{"compound": "YGaN2", "space_group": "#115", "method": "PBE", "harmonic mean of the directional hole effective masses [mₑ]": 1.402}
{"compound": "SnSi5", "space_group": "#119", "method": "GFN1-xTB (tight binding)", "volume per atom [Å³/atom]": 23.4}